When trigonal SrAlGeF (P3m1) is calculated with DD-RSH-CAM with spin-orbit coupling, the calculated E_gap is 1.1 eV.